DFT results

MnFeO3 (space group Cc) was studied in HSE06, where its largest atomic magnetic moment equals 3.91 μ_B and its magnetization equals 0.00 T.
Within r2SCAN, CuMnF4 (space group P21/c) is found to have a largest atomic magnetic moment of 4.11 μ_B, a magnetization of 0.68 T and an energy advantage of parallel spin alignment over the best alternative arrangement of 3 meV per magnetic atom.
Na3MgMnO5 (space group Cm) was studied in r2SCAN, where its largest atomic magnetic moment equals 2.10 μ_B, its magnetization equals 0.21 T and its energy advantage of parallel spin alignment over the best alternative arrangement equals 7 meV per magnetic atom.
Within r²SCAN+U, Cu2Co9O11 (space group P-3m1) (remark: the magnetic order is undecided) is found to have a largest atomic magnetic moment of 2.61 μ_B, a magnetization of 0.00 T, a magnitude of the spin polarization at the Fermi level of 0.0 % and an energy advantage of parallel spin alignment over the best alternative arrangement of -39 meV per magnetic atom.
Sr2CuSi2O7 (space group P-421m) was studied in r2SCAN, where its largest atomic magnetic moment equals 0.69 μ_B, its magnetization equals 0.00 T and its energy advantage of parallel spin alignment over the best alternative arrangement equals -4 meV per magnetic atom.
Within r2SCAN, Cs4CaCr3Cl12 (space group Im-3) is found to have a largest atomic magnetic moment of 3.45 μ_B, a magnetization of 0.25 T and an energy advantage of parallel spin alignment over the best alternative arrangement of 57 meV per magnetic atom.
MnFe2TcO6 (space group Pc) was studied in r²SCAN+U, where its largest atomic magnetic moment equals 4.02 μ_B.
KGdPt3Sn (space group R3m) was studied in r2SCAN, where its largest atomic magnetic moment equals 7.11 μ_B, its magnetization equals 0.69 T, its magnitude of the spin polarization at the Fermi level equals 9 % and its energy advantage of parallel spin alignment over the best alternative arrangement equals 4 meV per magnetic atom.
Within r²SCAN+rVV10, Gd8O8Br3 (space group C2/m) is found to have a largest atomic magnetic moment of 6.91 μ_B, a magnetization of 0.00 T and an energy advantage of parallel spin alignment over the best alternative arrangement of -8 meV per magnetic atom.
Within r2SCAN, Cu3Co2ScO8 (space group R-3m) is found to have a largest atomic magnetic moment of 2.58 μ_B, a magnetization of 0.00 T and a magnitude of the spin polarization at the Fermi level of 0.0 %.
Within HSEsol, Cs2MoCl4 (space group P4/mmm) is found to have a largest atomic magnetic moment of 0.73 μ_B and a magnetization of 0.00 T.
CsRbV2H6 (space group P-6m2) was studied in HSE06, where its largest atomic magnetic moment equals 1.80 μ_B, its magnetization equals 0.00 T and its energy advantage of parallel spin alignment over the best alternative arrangement equals -242 meV per magnetic atom.